Calculated properties

## zinc-blende SiGe, Va_Ge-Va_Si, an ordered alloy, charge -1, spin 1/2, about C1 symmetry, nucleus: Ge with 3 Si at 2.41 to 2.49 Å, 3.61 Å from the atom with the most spin
HSE results
remark: the ground state is unsure; sensitive to the k-mesh; rough, as it's sensitive to the k-mesh; the isotropic part lacks core polarization
⁷³Ge hyperfine principal value A_1 (ordered by increasing magnitude): -117 MHz
⁷³Ge hyperfine principal value A_2 (ordered by magnitude): -118 MHz
principal component of A(⁷³Ge) with the largest absolute value: -137 MHz

## Ge, Va_Ge, at the measured lattice, charge -1, spin 1/2, about Cs symmetry, nucleus: Ge with 3 Ge at 2.51 to 2.53 Å, 3.35 Å from the atom with the most spin
HSE results
remark: probably depends on the cell's size; sensitive to the k-mesh; rough, as it's sensitive to the k-mesh; the isotropic part lacks core polarization
⁷³Ge hyperfine principal value A_1 (ordered by increasing magnitude): -21.0 MHz
⁷³Ge hyperfine principal value A_2 (ordered by magnitude): -22.4 MHz
principal component of A(⁷³Ge) with the largest absolute value: -23.1 MHz

## quartz-type GeO2, Va_Ge, charge -3, spin 1/2, about C1 symmetry, nucleus: Ge with 4 O at 1.73 to 1.77 Å, 1.77 Å from the atom with the most spin
HSE results
remark: this charge is never the stable one; the isotropic part lacks core polarization
⁷³Ge hyperfine principal value A_1 (ordered by increasing magnitude): 26.3 MHz
⁷³Ge hyperfine principal value A_2 (ordered by magnitude): 27.2 MHz
principal component of A(⁷³Ge) with the largest absolute value: 28.3 MHz